- a-InGaZnO4 at a low density of 4.75 g/cm³, Zn atom (bonded to 3 O; 3.31 Å from the defect) at an O vacancy (charge +2; the missing O was bonded to 1 In and 1 Ga; nearest metals In at 2.4 Å, Ga at 2.5 Å, In at 3.0 Å, Ga at 3.3 Å and Zn at 3.3 Å): LAK on r²SCAN geometries (remark: such values missed their lab check; a learned potential made the glass; includes a lasting rearrangement of the glass) ⁶⁷Zn quadrupolar coupling constant C_Q 48.9 MHz